According to Boltzmann equation in PET-MAD, on a structure that the potential relaxed and DFT didn't, Na3AgPb2O6 (space group C2/m) (temperature: 300) has a share of the lattice thermal conductivity that is tunnelling between modes at 300 K by the Boltzmann equation in a learned potential of 21 %, a share of the heat-carrying phonons' scattering that is by four-phonon collisions at 300 K by the Boltzmann equation in a learned potential of 17 % and a free path beyond which half of the heat is carried at 300 K by the Boltzmann equation in a learned potential of 10.0 nm.
According to the Wannier-Mott model (on r2SCAN's masses and permittivity), orthorhombic Zn$_2$SeIBr (space group No. 21) has a radius of the exciton by the Wannier-Mott model of 14.6 Å and a binding energy of the exciton by the Wannier-Mott model of 0.108 eV.
At the r²SCAN level, tetragonal Ba$_3$Au$_2$ (space group No. 127) shows a formation energy of -0.64 eV/atom.
At the PBEsol, from the optical spectrum level, NaCa3Cu2O6 (space group Cm) (wavelength: 800, thickness: 10) shows a plasma energy of the free electrons of 2.81 eV.
At the r²SCAN level, orthorhombic UCoC$_2$ (space group No. 38) shows a formation energy of -0.17 eV/atom.
At the r²SCAN level, tetragonal PdHg$_2$ (space group No. 123) shows a width of the hyperbolic range of photon energy of 0.00 eV, a chroma C* of 7, a lightness L* of 81, a redness a* of -1, a yellowness b* of 7 and a least plasma energy over polarisations of 5.51 eV.
At the r2SCAN+rVV10 level, rhombohedral TlBr$_3$ (thallium(III) bromide) (space group No. 166) (remark: without LO-TO splitting) shows a highest zone-center phonon frequency of 168 cm-1.
According to G0W0 from r2SCAN, hexagonal BaSrCa$_2$Te$_4$ (space group No. 194) (start: r²SCAN) has a least direct gap by G0W0 from r2SCAN of 3.85 eV and an excess of the least direct gap over the band gap by G0W0 from r2SCAN of 0.86 eV.
According to r²SCAN, rhombohedral KScP$_2$O$_7$ (potassium scandium diphosphate) (space group No. 160) has a formation energy of -2.83 eV/atom.
At the GGA-PBEsol level, Nb6HgIn (space group Pm-3) shows a volume of 18.0 Å³/atom.
At the r2SCAN+rVV10 level, trigonal RaMg$_2$Sb$_2$ (space group No. 164) shows a volume of 33.4 Å³/atom.
At the r2SCAN+D4 level, monoclinic P$_2$SBr$_2$ (space group No. 13) shows a volume of 32.7 Å³/atom.
According to r²SCAN, orthorhombic Hf$_2$N$_2$S (space group No. 71) has a formation energy of -1.95 eV/atom.
According to r²SCAN, baddeleyite-type titanium dioxide (space group No. 14) (gap: G0W0, wavelength: 315, thickness: 500) has a calculated Kane energy of the transition across the least direct gap of 0.38 eV.
At the r²SCAN level, ScCoH3 (space group Pm-3m) shows a formation energy of -0.41 eV/atom.
At the r2SCAN+rVV10 level, rhombohedral ZrNF (zirconium nitride fluoride) (space group No. 166) shows a shear modulus of 75.8 GPa and a Young's modulus of 201 GPa.